We ran r2SCAN-L on trigonal Ti2Si (No. 157) and found that its density of states within about 0.4 eV of the Fermi level is 0.699 states/eV per atom.
When zinc replacing silicon (ZnSi) (4-fold site) in orthorhombic InPt4La2Si3 (No. 21) (1-in-9 replacement) is calculated with r2SCAN, the lattice constant a is 6.096 Å, the lattice constant b is 6.176 Å, the lattice constant c is 10.32 Å, the mean distance from the doped site to its 4 nearest neighbours is 2.799 Å and the change in volume per atom is 0.498 %.
When gallium replacing indium (GaIn) in cubic InNi4Zr (No. 216) (1-in-4 replacement) is calculated with PBEsol, the density of states within about 0.4 eV of the Fermi level is 0.825 states/eV per atom.
When a (110)-oriented tetragonal Zn2CuTi3 surface (No. 123) (5.9 Å thick layer) is calculated with r2SCAN, the density of states within about 0.2 eV of the Fermi level is 1.246 states/eV per atom.